{"compound": "isolated neutral N–Si diatomic system", "system": "lowest electronic state found, head-on collision, by centre-of-mass energy", "method": "scalar-relativistic Hartree-Fock", "remark": "not checked against measurements; the basis may hold a barely bound electron too tightly", "r_min(E = 3000 eV) [Å]": 0.1749}